DD-PBE0 on HSE06 geometries predicts that a pair made of vanadium substituting for silicon and germanium substituting for silicon in 4H-SiC (P6_3mc, #186) (4H polytype, charge 0, spin 1/2, on the hexagonal site of Si and the quasi-cubic site of Si, about Cs symmetry, nucleus: Si with 4 C at 1.86 to 1.90 Å, 3.15 Å from the atom with the most spin, mean of 2 alike) has a local spin population from Voronoi analysis of 0.008 electrons.